DFT results

Compound  Space group  Functional  Shear modulus [GPa]  Young's modulus [GPa]
dysprosium manganese silicide (Dy2Mn3Si5)  #128  r2SCAN  92  215
magnesium cadmium sulfide (Mg4CdS5)  #160  r2SCAN  20  54
Y7Cu16NiO32  P1  r²SCAN+U  68  180
Zr-Ga compound Zr3Ga  #86  r2SCAN  45  117
Mn-Co compound Mn5Co24  #217  r2SCAN  69  185
L11 PtCu  #166  r2SCAN  82  218
MgCN2  I-42d  r²SCAN+rVV10  15  42
CsCl-type ScRh  -  r2SCAN  63  167
calcium lead telluride (CaPbTe2)  #123  r²SCAN+rVV10  26  64
strontium vanadium nitride (Sr2VN3)  #15  r²SCAN+rVV10  44  114
gadolinium cobalt germanide (Gd2CoGe2)  #12  r2SCAN  60  145
Y-Ir-Ga compound Y2IrGa3  #26  r²SCAN+rVV10  51  132
lithium strontium nickel nitride (LiSr2NiN2)  #47  r2SCAN  37  95
antiperovskite La3AlC  -  r²SCAN+rVV10  37  93
CaIn3  Pm-3m  r²SCAN+rVV10  28  69
V-Mo compound VMo2  #12  r2SCAN  100  265